Computed values

PBEsol + non-self-consistent spin-orbit coupling on rescaled r2SCAN geometries gives Nb3Al intermetallic (Pm-3n) (remark: not checked against measurements) a bulk ballistic conductance per area at 300 K (along [111]) of 0.945 ×10¹⁵ S/m².